Calculated properties

trigonal ordered Sn0.5Si0.5C in P3m1, biaxially strained by -1.2% in the (0001) plane by DFT (PBEsol) => average electron effective mass 0.43 m0
YGaAl6O12 in P1 by DFT (r2SCAN) => average electron effective mass 0.39 m0
SbNbC2, sheet, -2.4% uniaxial strain in its plane, at right angles to a shortest lattice vector by DFT (PBE) => average electron effective mass 0.24 m0
CsLaZr2O6 in Amm2, -3% uniaxial strain along [010], other dimensions held by DFT (r2SCAN) => average electron effective mass 0.63 m0
cubic ZrCoP in F-43m by TASK => average electron effective mass 1.83 m0
orthorhombic CdCO3 in Pnma, at the lattice parameters of SrCO3 by DFT (PBEsol) => average electron effective mass 0.59 m0
trigonal Ca2MgF6 in P-3m1 by DFT (PBE) => average electron effective mass 0.54 m0
tetragonal Ag6Cr2O8BrCl in P4mm by DFT (LDA) => average electron effective mass 1.75 m0
monoclinic YLuTa2O8 in P2, biaxially strained by +2.4% in the (010) plane by DFT (r2SCAN) => average electron effective mass 1.91 m0
3R-MoSSe in R3m, +1% biaxial strain in the (0001) plane by GFN1-xTB (tight binding) (remark: doubtful: it relaxed to a cell whose proportions differ from the given one's by over 8%) => average electron effective mass 0.86 m0
tetragonal Mg2HgSeTe2 in I-4m2 by DFT (PBEsol) => average electron effective mass 0.09 m0
trigonal Zn3SeTe2 in P3m1 by DFT (PBE) => average electron effective mass 0.11 m0
tetragonal CaCdF4 in P4/mmm, biaxially strained by +0.8% in the (100) plane by revPBE => average electron effective mass 0.53 m0
Ba2ZrTiO6 in P4/mmm, at 8 GPa by PBE+U => average electron effective mass 0.59 m0
Y6ScAlN8 in C2/m by RPBE (remark: doubtful: the gap is so narrow that the bands may be inverted) => average electron effective mass 0.20 m0
GaAl2P3 in I-4m2, on the lattice of GaAl2As3 by DFT (PBEsol) => average electron effective mass 0.14 m0
In8Te4Se3S, 2D sheet by DFT (PBEsol) => average electron effective mass 0.18 m0
ZrSi7C8 in Pm by GFN1-xTB (tight binding) => average electron effective mass 2.40 m0
monoclinic RbKH4N2 in Pm, uniaxial [100] strain of +1.5% by DFT (LDA) => average electron effective mass 0.39 m0
trigonal ordered AlAs0.5Sb0.5 in P3m1 by DFT (PBEsol) => average electron effective mass 0.12 m0
trigonal LaScO3 in P3m1 by revPBE => average electron effective mass 1.07 m0
Ga3AlP4 in Cm by DFT (PBEsol) (remark: doubtful) => average electron effective mass 0.33 m0
BaSc2Si2O8 in P-3c1 by DFT (PBE) => average electron effective mass 0.55 m0
rhombohedral NaCrSe2 in R-3m, +1.5% [1-100] uniaxial strain, lateral dimensions fixed by DFT (PBEsol) (remark: doubtful) => average electron effective mass 0.37 m0
monoclinic ordered MoSe0.75S1.25 in Cm, biaxially strained by -1.2% in the (100) plane by DFT (LDA) (remark: doubtful) => average electron effective mass 0.56 m0
monoclinic InGaS3 in C2/m, biaxially strained by +0.5% in the (001) plane by DFT (r2SCAN) => average electron effective mass 0.15 m0
cubic CeOS in F-43m by DFT (PBEsol) (remark: doubtful) => average electron effective mass 3.57 m0
monoclinic GeSi2 in Cm, pressure: 6 GPa by vdW-DF-cx (remark: doubtful: the gap is so narrow that the bands may be inverted) => average electron effective mass 0.27 m0
cubic Ba2ZrPbO6 in Fm-3m, biaxially strained by +0.75% in the (111) plane by DFT (PBE) => average electron effective mass 0.36 m0
orthorhombic TiSi2O6 in C222 by RPBE (remark: doubtful) => average electron effective mass 3.47 m0
monoclinic ZrGeSiO6 in P2 by DFT (r2SCAN) => average electron effective mass 0.69 m0
tetragonal LaBiGa2O6 in I-42m by r²SCAN+rVV10 => average electron effective mass 0.36 m0